Simulation summary

NiAuCu2In2 (P-6m2)
functional: GGA-PBE
formation energy: 0.03 eV/atom

Ba2HfZrS6 (P-3m1)
functional: PET-MAD-S 1.6 (machine-learned potential)
formation energy: -2.12 eV/atom

Sr7NiPt2O12 (R32)
functional: PBE+U
formation energy: -2.45 eV/atom

EuNb2O6 (P4/mmm)
functional: SevenNet-0 (machine-learned potential)
formation energy: -2.78 eV/atom

IrCoSi2 (Pmc21)
functional: DFT-LDA
remark: doubtful: it includes the strain energy of another functional's geometry
formation energy: -0.70 eV/atom

MgSiN2 (R3m)
functional: MACE-MPA-0 (machine-learned potential)
formation energy: -0.88 eV/atom

Ru3Co5 (Pmm2)
functional: GGA-PBE
formation energy: 0.10 eV/atom

BiSb3S3Te3 (R3m)
functional: PBE+D3(BJ)
formation energy: -0.22 eV/atom

Ni2PAsS2 (P21)
functional: GGA-PBEsol
remark: doubtful: it includes the strain energy of another functional's geometry
formation energy: -0.44 eV/atom

Pb3Zn3S2Se4 (P4mm)
functional: r²SCAN
formation energy: -0.50 eV/atom

Ru2NiGe2Si (P3m1)
functional: GGA-PBEsol
formation energy: -0.24 eV/atom

ordered AlSe0.5S0.5 (P-6m2)
functional: DFT-LDA
formation energy: -0.85 eV/atom

YInAlP3 (I4mm)
functional: PET-OMAD-S (machine-learned potential)
formation energy: -0.56 eV/atom

Zn2PCl (P3m1)
functional: GGA-PBEsol
formation energy: -0.42 eV/atom

Rb2KCrF6 (Fm-3m)
functional: PBE+U
formation energy: -3.12 eV/atom

GaBP2 (P-6m2)
functional: r2SCAN+SOC
remark: doubtful: it includes the strain energy of another functional's geometry
formation energy: 0.38 eV/atom